DFT results

- SiBr$_{4}$ + HCOOH → SiBr$_{3}$OCHO + HBr protolysis transition state in the gas phase, on the singlet potential energy surface: ωB97X-D3(BJ) Si-Br distance (breaking bond) 2.75 Å, Si-Br Mayer bond order (breaking bond) 0.49, H-O distance (breaking bond) 1.14 Å, H-O Mayer bond order (breaking bond) 0.56, Si-O distance (forming bond) 1.74 Å, Si-O Mayer bond order (forming bond) 0.88
- aqueous cleavage of the Si-N bond of Si(OH)-NH at a corner of the cage Si4(NH)6, whose other corners bear H (a cluster model of silicon nitride) by water, extra explicit H2O: 3, medium: pure water, mechanism: direct with no adduct: ωB97M-V/SMD//B3LYP-D4 (remark: this method missed its lab check) electronic energy of the reactant complex relative to the separated reactants -51.4 kJ/mol, electronic energy of the transition state relative to the separated reactants (Si-O forms and Si-N breaks) -1.2 kJ/mol, electronic energy of the product complex relative to the separated reactants -139.3 kJ/mol
- gas-phase reaction TaF5(NMe3) → TaF5 + NMe3: a collision-limit estimate on ωB97M(2)//PBE0-D3(BJ) (remark: not checked against measurements) log10 of an upper bound on the high-pressure rate constant in s⁻¹ (200 °C) 1.8, log10 of an upper bound on the high-pressure rate constant in s⁻¹ (300 °C) 4.6, log10 of an upper bound on the high-pressure rate constant in s⁻¹ (400 °C) 6.5
- CO adlayer on the Mo(110) surface, in-plane cell area 1.12 nm²: rev-vdW-DF2 (remark: a forced packing, past saturation) mean adsorption energy per adsorbate (negative if bound) (17.8 per nm²) -0.98 eV
- amorphous In-Zn oxide (In:Zn = 1:2), In atom (neighbours O at 2.08, 2.10, 2.11 and 2.17 Å; H at 1.95 Å; nearest metal Zn at 2.98 Å; 1.95 Å from the defect) at an O vacancy holding two H (charge +1; as two H on metals; the missing O was bonded to 2 In and 2 Zn; nearest metals Zn at 1.9 Å, In at 2.1 Å, In at 2.3 Å, Zn at 3.0 Å and Zn at 3.4 Å): HSE06 on r²SCAN geometries (remark: a learned potential made the glass; this form is never the stable one in HSE06) net s spin on the atom (in its PAW sphere) -0.001 electrons, net p spin on the atom (in its PAW sphere) 0.001 electrons, net d spin on the atom (in its PAW sphere) 0.001 electrons
- the gas-phase reaction SiI(CH3)3 → Si(CH3)3 + I: a collision-limit estimate on ωB97M(2)//PBE0-D3(BJ) with Lindemann falloff (remark: not checked against measurements) log10 of an upper bound on the rate constant in s⁻¹ (300 °C, in 100 Pa of N2) -14.6
- amorphous form of In$_{2}$O$_{3}$, O atom (bonded to 4 In at 2.11 to 2.40 Å), no defects, quench #4: HSE06 on r²SCAN geometries (remark: such values missed their lab check; a learned potential made the glass) quadrupole coupling C_Q of ¹⁷O -2.10 MHz
- an extra Mo atom in hydrogenated amorphous silicon nitride (SiN:H) with 20% H, charge +1, mean over cells: HSE06 on r²SCAN geometries (remark: not checked against measurements; the glass is a bond-switching model; an electronic state is unsure; a lower path may be missing; a saddle is unconfirmed) barrier to migrate 10 Å from its lowest site 2.89 eV
- β-Ga$_{2}$O$_{3}$ (C2/m, No. 12), O-site P, O site (3 × Ga, 1.84–1.94 Å), q = -1: r2SCAN meta-GGA (remark: such values missed their lab check, which had only other elements) initial-state Ga 2p binding-energy shift from the perfect crystal (one atom 2.2 Å from the defect's centre) -0.31 eV, initial-state Ga 2p binding-energy shift from the perfect crystal (mean over 2 atoms 2.3 Å from the defect's centre) -0.36 eV, initial-state Ga 2p binding-energy shift from the perfect crystal (mean over 2 atoms 2.7 Å from the defect's centre) -0.45 eV, initial-state Ga 2p binding-energy shift from the perfect crystal (one atom 3.2 Å from the defect's centre) -0.24 eV
- the reaction SiF2* → SiF* + F* on Si-terminated C54-TiSi2(111) precovered with 17.6 Si per nm², 1.36 nm² cell: harmonic transition-state theory on rev-vdW-DF2 (remark: this method missed its lab check on clean surfaces' barriers; the layer has a lower arrangement that the search missed; the barrier may be far too high, as the path may not begin at the reactant's lowest pose; the surface itself rearranges; the layer rearranges into a lower form than its reference; the search may have missed a lower arrangement of the layer) log10 of the reaction probability per collision from the gas (300 °C) 0.0
- gas-phase DEA reaction SnH$_{2}$I$_{2}$ + e⁻ → SnHI$_{2}$ + H⁻: CCSD(T)//ωB97X-D3(BJ) (remark: not checked against measurements) thermochemical threshold energy at 0 K 2.21 eV
- amorphous Ga-Zn oxide (Ga:Zn = 5:1), Ga atom (bonded to 5 O; 3.13 Å from the defect) at an O vacancy (charge +2; the missing O was bonded to 3 Ga and 1 Zn; nearest metals Ga at 2.1 Å, Ga at 2.3 Å, Ga at 2.8 Å, Zn at 2.9 Å and Ga at 3.1 Å): LAK on r²SCAN geometries (remark: such values missed their lab check; a learned potential made the glass; includes a lasting rearrangement of the glass) quadrupole coupling C_Q of ⁷¹Ga 19.7 MHz
- a-Ga-Zn-O (cation ratio Ga:Zn = 1:5), Zn atom (neighbours O at 1.97, 2.03 and 2.30 Å; H at 1.56 Å; nearest metal Zn at 2.70 Å; 1.56 Å from the defect) at interstitial H (charge -1; as H on metal; nearest metals Zn at 1.6 Å, Zn at 2.7 Å, Zn at 2.8 Å, Zn at 3.0 Å and Zn at 3.2 Å): r2SCAN meta-GGA (remark: such values missed their lab check; a learned potential made the glass; usually not the lowest form at this charge; includes a lasting rearrangement of the glass) quadrupole coupling C_Q of ⁶⁷Zn -34.0 MHz, field-gradient asymmetry η 0.79
- wurtzite-structure AlN containing 6.25 at.% magnesium and 2.08 at.% tungsten relative to total cations, zero stress, one Al$_{44}$Mg$_{3}$WN$_{48}$ special quasirandom structure (SQS): DFT (PBEsol) (remark: the same calculation in r2SCAN+rVV10 missed its lab check) electromechanical coupling kt² 9.6 %
- amorphous SiO2 with 4.1 OH per nm², reaction [C4H9O3P]H* + MoCl5 → [C4H9O3P]MoCl4* + HCl at a full inhibitor layer of butylphosphonic acid (bound by BuPO3H2 + OH* → PC4H10O3* + H2O; 3.4 per nm²), less one molecule per cell,, 1.45 nm² cell, gas at 10 Pa: transition-state theory on optB88-vdW//r²SCAN+rVV10 (remark: not checked against measurements; a chelated product may be lower; no saddle was found; one patch of a glass that a learned potential made; the products lie above the transition state; the slab has a lower form; with estimated vibrations) log10 of the net rate per site in s⁻¹, ignoring competing reactions (250 °C) 2.4, log10 of the net rate per site in s⁻¹, ignoring competing reactions (400 °C) 4.1, log10 of the net rate per site in s⁻¹, ignoring competing reactions (550 °C) 4.0
- single Pd atom on free-standing 1L 1H-MoS$_{2}$ with one S vacancy in the upper face at ε = +4% (biaxial tension): rev-vdW-DF2 on r²SCAN+rVV10 geometries (remark: the same calculation in r2SCAN+rVV10 missed its lab check) binding energy (at its deepest site, against the free atom, positive if bound) 4.47 eV, energy relative to the free atom (at the transition state for passing through) -0.44 eV, energy relative to an adatom on the pristine sheet (at its deepest site) -1.90 eV, energy relative to an adatom on the pristine sheet (at the transition state for passing through) 2.13 eV
- splitting of a free AsH$_{2}$(SH) molecule into neutral AsH(SH) and H fragments: CCSD(T)//ωB97X-D3(BJ) (remark: not checked against measurements) bond dissociation energy at 0 K 2.88 eV
- (2×2)-O_fcc/Ir(111) at θ_O = 0.25, Cl atom (bonded to Ir of the surface) of reacted HCl (split into Cl (on Ir) and H (on Ir)), adsorbate coverage of 0.98 per nm²: RPBE ΔSCF on r²SCAN+rVV10 geometries (remark: not checked against measurements; other products may be lower) core-level Cl 2p3/2 binding-energy shift (relative to Cl bonded to H in gaseous HCl, after adding the adsorbate-free surface's work function) -4.94 eV
- AlN(0001) with three NH$_{2}$ and one NH$_{3}$ per four surface Al atoms, reaction N-H* + Ru(acac)3 → N-Ru(acac)2* + Hacac (Ru(acac)3 = tris(acetylacetonato)ruthenium), A = 1.00 nm² per cell: r²SCAN+rVV10 (remark: not checked against measurements; the polar slab has an unscreened field) reaction energy (from the separated reactants to the adsorbed products) 0.10 eV, reaction energy (from the separated reactants to the separated products) 0.64 eV, desorption energy of the gaseous product 0.53 eV
- dimerized (100) surface of Si$_{0.5}$Ge$_{0.5}$ with (2×1) periodicity and one hydrogen atom adsorbed on each dimer atom, C atom (in C2H5; bonded to 2 H and C, and to Si of the surface) of reacted AlEt3 (split into C4H10Al (on Ge) and C2H5 (on Si)), adsorbate coverage of 0.82 per nm²: r²SCAN+rVV10 (remark: one random arrangement of the alloy; other products may be lower) bond length C-H 1.10 Å, bond length C-C 1.53 Å, bond length C-Si (to the surface) 1.91 Å, height above the adsorbate-free surface's top heavy atom 1.7 Å
- reaction Ti(N(CH3)2)2* + H* → Ti(N(CH3)2)* + HN(CH3)2* on Si-terminated TiSi(210) (axes b < c < a): harmonic transition-state theory on r²SCAN+rVV10//rev-vdW-DF2 (remark: the same calculation in rev-vdW-DF2 missed its lab check on barriers; a lower minimum lies just before the saddle; only an estimate, as no saddle converged) log10 of the forward rate constant in s⁻¹ (200 °C, per site at unit coverages) -1.4, log10 of the forward rate constant in s⁻¹ (300 °C, per site at unit coverages) 1.1, log10 of the forward rate constant in s⁻¹ (400 °C, per site at unit coverages) 2.9
- OH-terminated amorphous Al$_{2}$O$_{3}$ (7.2 OH nm⁻²), reaction O-H* + Ru(tmm)(CO)3 → O-Ru(CO)3(tmm·H)* (Ru(tmm)(CO)3 = tricarbonyl(trimethylenemethane)ruthenium) at a full inhibitor layer of butylphosphonic acid (bound by BuPO3H2 + OH* → PC4H10O3* + H2O; 5.4 per nm²), lateral cell area 1.11 nm², under 10 Pa of gas: transition-state theory on optB88-vdW//r²SCAN+rVV10 (remark: not checked against measurements; a structure isn't fully relaxed; from a constrained structure, not a true saddle; one patch of a glass that a learned potential made; the reference layer relaxed to a lower form; the slab has a lower form; with estimated vibrations) log10 of the rate constant of the reaction from the adsorbed state in s⁻¹ (250 °C) -121.6
- Al (Fm-3m, No. 225), (111) cleavage with Ni replacing Al atoms at the fracture plane, 3.63 Ni atoms/nm² (1 per 4 primitive in-plane cells), charge-neutral supercell, cleavage plane between atomic layers 2.30 Å apart, Ni in the crystal prior to cleavage: r2SCAN meta-GGA Bader charge of Ni -1.10 e, shortest Ni-Al distance 2.7 Å, expansion normal to the sheet -0.21 Å
- amorphous mixed oxide of indium, gallium and zinc in the atomic proportions 1:3:2, H atom (neighbours Ga at 1.56 Å (which has 3 O), Ga at 1.95 Å (3 O); nearest O at 2.52 and 2.66 Å) at an O vacancy holding one H (charge 0; as H on metal; the missing O was bonded to 2 Ga and 1 Zn; nearest metals Ga at 1.7 Å, Zn at 1.9 Å, Ga at 1.9 Å, Ga at 2.9 Å and Zn at 3.5 Å): HSE06 on r²SCAN geometries (remark: not checked against measurements; a learned potential made the glass; this form is never the stable one in HSE06) isotropic ¹H hyperfine coupling 102 MHz, principal ¹H hyperfine value (smallest in size) 93.0 MHz, principal ¹H hyperfine value (middle in size) 96.0 MHz, principal ¹H hyperfine value (largest in size) 116 MHz